Simulation summary

trigonal barium strontium aluminum germanide BaSrAl₂Ge₂ (P3̄m1, trigonal) by DFT-r2SCAN -> elastic constant C11 121 GPa, elastic constant C12 32.8 GPa, elastic constant C13 20.8 GPa, elastic constant C33 70.5 GPa, elastic constant C44 35.5 GPa, elastic constant C14 -3.0 GPa
tungsten bronze Nb₅LaK₂O₁₅ by DFT-r2SCAN -> elastic constant C11 286 GPa, elastic constant C12 98.7 GPa, elastic constant C13 90.8 GPa, elastic constant C33 391 GPa, elastic constant C44 67.6 GPa, elastic constant C66 108 GPa
triclinic C₁₅H₈BrNS₂ (P1̄, triclinic) by r2SCAN+rVV10 -> elastic constant C24 -0.6 GPa, elastic constant C25 -0.5 GPa, elastic constant C26 2.7 GPa, elastic constant C34 -0.7 GPa, elastic constant C35 9.1 GPa, elastic constant C36 -0.9 GPa
triclinic C₉H₂₅NOPbSi₂ (P1̄, triclinic) by r2SCAN+rVV10 -> elastic constant C11 13.1 GPa, elastic constant C12 4.5 GPa, elastic constant C13 5.7 GPa, elastic constant C22 14.4 GPa, elastic constant C23 6.8 GPa, elastic constant C33 17.8 GPa